crystal	symmetry	case	theory	result	expt.
In3Pd2	P-3m1	-	DFT (PBEsol)	elastic stiffness c33 207.7 GPa; elastic stiffness c44 43.70 GPa; isotropic Poisson ratio (VRH) 0.315; v_L (polycrystal) 4.240 km s⁻¹; isotropic aggregate V_S 2.203 km s⁻¹; Debye temperature Θ_D from the average sound velocity 272.1 K	-
Ru3Ta2Ti	P4/mmm	-	DFT (PBEsol)	elastic stiffness c33 348.9 GPa; elastic stiffness c44 90.28 GPa; ħω_p (directional average) 5.546 eV; ħω_p,ab 5.412 eV; unscreened plasma frequency along c 5.804 eV; mean ρ_0 × λ over crystal directions 7.552 10⁻¹⁶ Ω m²	-
tetragonal PtS	-	under 6 GPa	DFT (PBEsol)	elastic stiffness c33 375.8 GPa; elastic stiffness c44 23.64 GPa; isotropic Poisson ratio (VRH) 0.420; v_L (polycrystal) 4.478 km s⁻¹; isotropic aggregate V_S 1.658 km s⁻¹; Debye temperature Θ_D from the average sound velocity 215.6 K	-
AlInN3Sc	P3m1	[0001] axis strained uniaxially by +1%	DFT (PBEsol)	elastic stiffness c33 435.7 GPa; elastic stiffness c44 104.9 GPa; strain energy 1.262 meV/atom; uniaxial stress (tension positive) 4.018 GPa; isotropic Poisson ratio (VRH) 0.250; v_L (polycrystal) 7.950 km s⁻¹	-
cristobalite-type AsBO4	-	under biaxial strain of +1% in the (001) plane	DFT (PBEsol)	elastic stiffness c33 100.1 GPa; elastic stiffness c44 47.46 GPa; strain energy 0.364 meV/atom; average in-plane stress (tensile positive) 0.651 GPa; isotropic Poisson ratio (VRH) 0.182; v_L (polycrystal) 5.447 km s⁻¹	-
CN2Nb2Ta	P3m1	-	DFT (PBEsol)	elastic stiffness c33 825.7 GPa; elastic stiffness c44 183.6 GPa; ħω_p (directional average) 3.857 eV; ħω_p,ab 4.479 eV; unscreened plasma frequency along c 2.125 eV; mean ρ_0 × λ over crystal directions 14.16 10⁻¹⁶ Ω m²	-
SrGaSnH	P3m1	-	DFT (PBEsol)	elastic stiffness c33 53.36 GPa; elastic stiffness c44 32.70 GPa; isotropic Poisson ratio (VRH) 0.194; v_L (polycrystal) 4.059 km s⁻¹; isotropic aggregate V_S 2.502 km s⁻¹; Debye temperature Θ_D from the average sound velocity 296.6 K	-
S2V3	R32	-	DFT (PBEsol)	elastic stiffness c33 300.2 GPa; elastic stiffness c44 58.54 GPa; isotropic Poisson ratio (VRH) 0.381; v_L (polycrystal) 6.566 km s⁻¹; isotropic aggregate V_S 2.880 km s⁻¹; Debye temperature Θ_D from the average sound velocity 403.2 K	-
NRuTa	P4/nmm	-	DFT (PBEsol)	elastic stiffness c33 466.5 GPa; elastic stiffness c44 144.8 GPa; isotropic Poisson ratio (VRH) 0.280; v_L (polycrystal) 6.248 km s⁻¹; isotropic aggregate V_S 3.454 km s⁻¹; Debye temperature Θ_D from the average sound velocity 503.5 K	-
AlBN2	P-4m2	-	DFT (PBEsol)	elastic stiffness c33 522.8 GPa; elastic stiffness c44 202.9 GPa; isotropic Poisson ratio (VRH) 0.224; empirical Vickers hardness estimate 27.57 GPa; v_L (polycrystal) 12.28 km s⁻¹; isotropic aggregate V_S 7.322 km s⁻¹	-
wurtzite BP	-	[0001] axis strained uniaxially by +3%	DFT (PBEsol)	elastic stiffness c33 395.6 GPa; elastic stiffness c44 129.8 GPa; strain energy 14.02 meV/atom; uniaxial stress (tension positive) 12.66 GPa; isotropic Poisson ratio (VRH) 0.114; v_L (polycrystal) 11.13 km s⁻¹	unstrained BP (F-43m): Poisson's ratio 0.19
CHfN2Ti2	P3m1	-	DFT (PBEsol)	elastic stiffness c33 498.9 GPa; elastic stiffness c44 208.8 GPa; ħω_p (directional average) 5.960 eV; ħω_p,ab 6.135 eV; unscreened plasma frequency along c 5.595 eV; mean ρ_0 × λ over crystal directions 9.013 10⁻¹⁶ Ω m²	-
Al2Ta3W3	R32	-	DFT (r2SCAN)	elastic stiffness c33 341.2 GPa; elastic stiffness c44 108.0 GPa; isotropic Poisson ratio (VRH) 0.314; v_L (polycrystal) 4.855 km s⁻¹; isotropic aggregate V_S 2.527 km s⁻¹; Debye temperature Θ_D from the average sound velocity 332.1 K	-
MgZnSe2	R-3m	-	DFT (PBEsol)	elastic stiffness c33 132.9 GPa; elastic stiffness c44 33.23 GPa; isotropic Poisson ratio (VRH) 0.292; v_L (polycrystal) 4.742 km s⁻¹; isotropic aggregate V_S 2.568 km s⁻¹; Debye temperature Θ_D from the average sound velocity 318.1 K	-
TaNbC	P3m1	-	DFT (r2SCAN)	elastic stiffness c33 491.1 GPa; elastic stiffness c44 115.2 GPa; ħω_p (directional average) 3.373 eV; ħω_p,ab 3.244 eV; unscreened plasma frequency along c 3.617 eV; mean ρ_0 × λ over crystal directions 24.02 10⁻¹⁶ Ω m²	-
TaVN2	P-6m2	-	DFT (PBEsol)	elastic stiffness c33 888.9 GPa; elastic stiffness c44 253.1 GPa; isotropic Poisson ratio (VRH) 0.207; v_L (polycrystal) 7.834 km s⁻¹; isotropic aggregate V_S 4.762 km s⁻¹; Debye temperature Θ_D from the average sound velocity 737.7 K	-
HfNNb	P4/nmm	-	DFT (PBEsol)	elastic stiffness c33 417.2 GPa; elastic stiffness c44 106.0 GPa; ħω_p (directional average) 4.766 eV; ħω_p,ab 5.142 eV; unscreened plasma frequency along c 3.905 eV; mean ρ_0 × λ over crystal directions 12.31 10⁻¹⁶ Ω m²	-
CaCN2	R-3m	-	DFT (PBEsol)	elastic stiffness c33 212.7 GPa; elastic stiffness c44 6.93 GPa; isotropic Poisson ratio (VRH) 0.378	-
α-B2Mo	-	-	DFT (PBEsol)	elastic stiffness c33 413.4 GPa; elastic stiffness c44 156.7 GPa; highest Γ-point phonon frequency of the simulation cell 850.2 cm⁻¹; isotropic Poisson ratio (VRH) 0.279; v_L (polycrystal) 8.476 km s⁻¹; isotropic aggregate V_S 4.690 km s⁻¹	-
In2AlN3	P3m1	-	DFT (PBEsol)	elastic stiffness c33 311.4 GPa; elastic stiffness c44 52.62 GPa; isotropic Poisson ratio (VRH) 0.316; empirical Vickers hardness estimate 9.676 GPa; v_L (polycrystal) 6.279 km s⁻¹; isotropic aggregate V_S 3.260 km s⁻¹	-
CaP2Rh2	I4/mmm	-	DFT (PBEsol)	elastic stiffness c33 260.5 GPa; elastic stiffness c44 79.79 GPa; isotropic Poisson ratio (VRH) 0.275; v_L (polycrystal) 6.211 km s⁻¹; isotropic aggregate V_S 3.460 km s⁻¹; Debye temperature Θ_D from the average sound velocity 462.0 K	-
delafossite AgInO2	R-3m	-	DFT (PBEsol)	elastic stiffness c33 320.8 GPa; elastic stiffness c44 11.11 GPa; isotropic Poisson ratio (VRH) 0.383	-
AsB2Sb	P-4m2	-	DFT (PBEsol)	elastic stiffness c33 231.2 GPa; elastic stiffness c44 120.5 GPa; isotropic Poisson ratio (VRH) 0.168; empirical Vickers hardness estimate 15.49 GPa; v_L (polycrystal) 6.668 km s⁻¹; isotropic aggregate V_S 4.214 km s⁻¹	-
Ca3BN3	P4/mmm	-2.4% biaxial strain in the (001) plane	DFT (PBEsol)	elastic stiffness c33 150.2 GPa; elastic stiffness c44 9.72 GPa; strain energy 10.19 meV/atom; average in-plane stress (tensile positive) -4.937 GPa; isotropic Poisson ratio (VRH) 0.353	-
InPPt5	P4/mmm	-	DFT (PBEsol)	elastic stiffness c33 353.3 GPa; elastic stiffness c44 54.52 GPa; isotropic Poisson ratio (VRH) 0.367; v_L (polycrystal) 4.371 km s⁻¹; isotropic aggregate V_S 2.003 km s⁻¹; Debye temperature Θ_D from the average sound velocity 269.3 K	-
pretulite (O4PSc)	-	-	DFT (PBEsol)	elastic stiffness c33 403.1 GPa; elastic stiffness c44 99.00 GPa; isotropic Poisson ratio (VRH) 0.282; v_L (polycrystal) 8.698 km s⁻¹; isotropic aggregate V_S 4.790 km s⁻¹; Debye temperature Θ_D from the average sound velocity 726.8 K	-
CdMgSSe	P3m1	-	DFT (PBEsol)	elastic stiffness c33 83.03 GPa; elastic stiffness c44 13.84 GPa; isotropic Poisson ratio (VRH) 0.368; v_L (polycrystal) 4.323 km s⁻¹; isotropic aggregate V_S 1.974 km s⁻¹; Debye temperature Θ_D from the average sound velocity 225.4 K	-
AsSiW	P4/nmm	-	DFT (PBEsol)	elastic stiffness c33 313.0 GPa; elastic stiffness c44 99.38 GPa; ħω_p (directional average) 4.429 eV; ħω_p,ab 4.612 eV; unscreened plasma frequency along c 4.036 eV; mean ρ_0 × λ over crystal directions 12.02 10⁻¹⁶ Ω m²	-
GaIn2N4Sc	R-3m	-	DFT (PBEsol)	elastic stiffness c33 383.1 GPa; elastic stiffness c44 98.67 GPa; isotropic Poisson ratio (VRH) 0.272; v_L (polycrystal) 6.816 km s⁻¹; isotropic aggregate V_S 3.817 km s⁻¹; Debye temperature Θ_D from the average sound velocity 561.0 K	-
hcp La	-	-	DFT (PBEsol)	elastic stiffness c33 51.40 GPa; elastic stiffness c44 8.90 GPa; isotropic Poisson ratio (VRH) 0.292; v_L (polycrystal) 2.576 km s⁻¹; isotropic aggregate V_S 1.397 km s⁻¹; Debye temperature Θ_D from the average sound velocity 142.6 K	La (A3 (hexagonal), P63/mmc): Poisson's ratio 0.288; La (dhcp, P63/mmc): Debye temperature 142 K; La (hexagonal, P63/mmc): longitudinal speed of sound 2.77 km/s (293 K); La (α, P63/mmc): transverse speed of sound 1540 m/s
MgZnTe2	P-4m2	-	DFT (PBEsol)	elastic stiffness c33 59.97 GPa; elastic stiffness c44 20.27 GPa; isotropic Poisson ratio (VRH) 0.335; v_L (polycrystal) 3.718 km s⁻¹; isotropic aggregate V_S 1.852 km s⁻¹; Debye temperature Θ_D from the average sound velocity 197.9 K	-
wurtzite MgTe	-	-	DFT (PBEsol)	elastic stiffness c33 56.22 GPa; elastic stiffness c44 9.85 GPa; isotropic Poisson ratio (VRH) 0.360; v_L (polycrystal) 3.681 km s⁻¹; isotropic aggregate V_S 1.719 km s⁻¹; Debye temperature Θ_D from the average sound velocity 179.0 K	-